First-principles data

Formula  System  Functional  Remark  Result
a-InGaZnO (In:Ga:Zn = 2:1:2)  Zn atom (bonded to 4 O; 3.47 Å from the defect) at an O vacancy holding two H (charge +2; as one H on metal and a hydroxyl; the missing O was bonded to 2 In and 2 Zn; nearest metals In at 2.2 Å, In at 2.6 Å, Zn at 2.7 Å, Zn at 3.0 Å and In at 3.8 Å)  LAK on r2SCAN geometries  such values missed their lab check; a learned potential made the glass; the structure isn't a minimum in HSE06; the sign means little, as η is near 1  ⁶⁷Zn quadrupole coupling constant (C_Q) -27.1 MHz
a-InGaZnO (In:Ga:Zn = 1:1:2)  Zn atom (bonded to 3 O; to 4 O without the defect; 1.76 Å from the defect) at an O vacancy (charge 0; the missing O was bonded to 1 In and 3 Zn; nearest metals In at 1.6 Å, Zn at 1.8 Å, Zn at 2.3 Å, Zn at 2.4 Å and Ga at 3.6 Å)  r2SCAN  such values missed their lab check; a learned potential made the glass  ⁶⁷Zn quadrupole coupling constant (C_Q) 31.8 MHz; EFG asymmetry parameter η 0.38
a-InGaZnO (In:Ga:Zn = 1:1:4)  Zn atom (bonded to 4 O; 3.31 Å from the defect) at an O vacancy holding one H (charge -1; as H on metal; the missing O was bonded to 1 Ga and 2 Zn; nearest metals Zn at 1.6 Å, Zn at 1.7 Å, Zn at 2.1 Å, Zn at 2.2 Å and Zn at 3.3 Å)  r2SCAN  such values missed their lab check; a learned potential made the glass; it may ionize in a larger cell; metals trap two of the electrons, and in HSE06 such forms are almost never as stable as charge +1; includes a lasting rearrangement of the glass  ⁶⁷Zn quadrupole coupling constant (C_Q) 20.9 MHz; EFG asymmetry parameter η 0.65
amorphous InGaZnO4  Zn atom (bonded to 5 O; 3.90 Å from the defect) at interstitial H (charge -1; as H on metal; nearest metals In at 1.8 Å, Zn at 2.0 Å, Ga at 2.9 Å, Ga at 3.0 Å and Ga at 3.2 Å)  HSE06 on r2SCAN geometries  such values missed their lab check; a learned potential made the glass; usually not the lowest form at this charge; includes a lasting rearrangement of the glass  ⁶⁷Zn quadrupole coupling constant (C_Q) -10.6 MHz
amorphous In-Ga-Zn oxide (In:Ga:Zn = 1:4:1)  Zn atom (bonded to 5 O; to 4 O without the defect; 3.70 Å from the defect) at an O vacancy holding one H (charge -1; as H on metal; the missing O was bonded to 3 Ga; nearest metals Ga at 1.8 Å, Ga at 2.0 Å, Ga at 2.3 Å, In at 2.8 Å and Ga at 2.9 Å)  HSE06 on r2SCAN geometries  such values missed their lab check; a learned potential made the glass; metals trap two of the electrons, and in HSE06 such forms are almost never as stable as charge +1; includes a lasting rearrangement of the glass  ⁶⁷Zn quadrupole coupling constant (C_Q) 27.4 MHz
a-InGaZnO (In:Ga:Zn = 2:1:1)  Zn atom (bonded to 5 O at 1.93 to 2.21 Å), quenched structure 5, no defects  r2SCAN  such values missed their lab check; a learned potential made the glass  ⁶⁷Zn quadrupole coupling constant (C_Q) -25.9 MHz; EFG asymmetry parameter η 0.68
amorphous InZnO_x (In/Zn = 1/2)  Zn atom (bonded to 4 O; 3.58 Å from the defect) at interstitial H (charge -1; as H on metal; nearest metals Zn at 1.6 Å, In at 2.0 Å, Zn at 2.3 Å, Zn at 2.8 Å and In at 3.3 Å)  HSE06 on r2SCAN geometries  such values missed their lab check; a learned potential made the glass; usually not the lowest form at this charge  ⁶⁷Zn quadrupole coupling constant (C_Q) 23.8 MHz
amorphous InZnO_x (In/Zn = 1/3)  Zn atom (bonded to 4 O; 3.02 Å from the defect) at interstitial H (charge +1; as a hydroxyl; nearest metals Zn at 2.4 Å, Zn at 2.4 Å, Zn at 2.5 Å, Zn at 2.9 Å and Zn at 2.9 Å)  LAK on r2SCAN geometries  such values missed their lab check; a learned potential made the glass  ⁶⁷Zn quadrupole coupling constant (C_Q) 20.6 MHz
amorphous In-Zn oxide (In:Zn = 1:5)  Zn atom (bonded to 4 O; 2.58 Å from the defect) at interstitial H (charge -1; as a hydroxyl; nearest metals Zn at 2.4 Å, Zn at 2.4 Å, Zn at 2.6 Å, Zn at 2.8 Å and Zn at 2.9 Å)  LAK on r2SCAN geometries  such values missed their lab check; a learned potential made the glass; it may ionize in a larger cell; metals trap two of the electrons, and in HSE06 such forms are almost never as stable as charge +1; includes a lasting rearrangement of the glass  ⁶⁷Zn quadrupole coupling constant (C_Q) 25.3 MHz
amorphous In-Zn oxide (In:Zn = 1:1)  Zn atom (bonded to 5 O at 1.96 to 2.25 Å), defect-free, quenched sample 3  r2SCAN  such values missed their lab check; a learned potential made the glass  ⁶⁷Zn quadrupole coupling constant (C_Q) -17.1 MHz; EFG asymmetry parameter η 0.68
a-InGaZnO (In:Ga:Zn = 1:2:1)  Zn atom (bonded to 4 O; 2.39 Å from the defect) at an O vacancy holding one H (charge +1; as H on metal; the missing O was bonded to 3 Ga; nearest metals Ga at 1.9 Å, Ga at 2.3 Å, Ga at 2.3 Å, Zn at 2.5 Å and Ga at 3.4 Å)  r2SCAN  such values missed their lab check; a learned potential made the glass  ⁶⁷Zn quadrupole coupling constant (C_Q) 37.7 MHz; EFG asymmetry parameter η 0.21
amorphous GaZnO_x (Ga/Zn = 1/5)  Zn atom (bonded to 3 O and 1 H; to 4 O without the defect; 1.66 Å from the defect) at an O vacancy holding one H (charge +1; as H on metal; the missing O was bonded to 4 Zn; nearest metals Zn at 1.7 Å, Zn at 2.1 Å, Zn at 2.7 Å, Zn at 2.7 Å and Ga at 3.2 Å)  LAK on r2SCAN geometries  such values missed their lab check; a learned potential made the glass  ⁶⁷Zn quadrupole coupling constant (C_Q) 17.8 MHz